formula & space group & system & theory & remark & highest Γ-point phonon frequency [cm⁻¹] \\
\hline
ZnSiS3 & - & sheet & MACE-MPA-0 (machine-learned potential) & without LO-TO splitting & 439 \\
B2 CaCd & Pm-3m & - & PBEsol & without LO-TO splitting & 150 \\
trigonal InGa$_{3}$Te$_{4}$ & P3m1 & - & PET-MAD-S 1.6+D3(BJ) (machine-learned potential) & without LO-TO splitting & 292 \\
monoclinic Mo$_{4}$Se$_{4}$TeS$_{3}$ & Cm & - & PET-OMAD-S+D3(BJ) (machine-learned potential) & without LO-TO splitting & 432 \\